Simulation summary

Crystal; Symmetry; System; Method; Result
Sn3Si6C; Imm2; -; PET-MAD-S 1.6 (machine-learned potential); average volume per atom 21.7 Å³ per atom
Rh5CuAl6; Immm; (001) slab, 12.8 Å film; vdW-DF3-opt1; E_vac − E_F 4.92 eV